DFT results

## MnNi12Zn3 (P4/mmm)
r2SCAN meta-GGA results
shear elastic modulus: 80.9 GPa
Young modulus: 212 GPa
Poisson's ratio ν: 0.31
mass density: 8.98 g/cm3
hydrostatic bulk modulus: 189 GPa
universal anisotropy index (5G_V/G_R + K_V/K_R − 6): 1.6

## Y2VO4(PO4) (I-4m2)
r2SCAN meta-GGA results
shear elastic modulus: 56.6 GPa
Young modulus: 150 GPa
Poisson's ratio ν: 0.32
mass density: 4.23 g/cm3
hydrostatic bulk modulus: 138 GPa
universal anisotropy index (5G_V/G_R + K_V/K_R − 6): 2.8

## Ba3Zn2In4 (C2/m)
r2SCAN meta-GGA results
shear elastic modulus: 23.2 GPa
Young modulus: 56.1 GPa
Poisson's ratio ν: 0.21
mass density: 5.90 g/cm3
hydrostatic bulk modulus: 31.3 GPa
universal anisotropy index (5G_V/G_R + K_V/K_R − 6): 0.43

## BaCaMgAu2 (I-4m2)
r2SCAN meta-GGA results
shear elastic modulus: 13.2 GPa
Young modulus: 35.8 GPa
Poisson's ratio ν: 0.36
mass density: 7.05 g/cm3
hydrostatic bulk modulus: 42.3 GPa
universal anisotropy index (5G_V/G_R + K_V/K_R − 6): 0.52